crystal; symmetry; theory; theoretical direct bandgap Eg,dir (G0W0 with SOC) [eV]; lowest direct bandgap relative to the fundamental bandgap (one-shot GW with spin-orbit interaction) [eV]
Rb2Sn2O3; R-3m; G₀W₀@r²SCAN (with r²SCAN's spin-orbit coupling added); 2.36; 0.00
anorpiment (As2S3); -; G₀W₀@r²SCAN (with r²SCAN's spin-orbit coupling added); 3.22; 0.24
triclinic Rb4In2Te5; P-1, #2; G₀W₀@r²SCAN (with r²SCAN's spin-orbit coupling added); 2.71; 0.00
rhombohedral ordered Hg0.2Cd0.8Te; R3m, #160; G₀W₀@r²SCAN (with r²SCAN's spin-orbit coupling added); 0.86; 0.00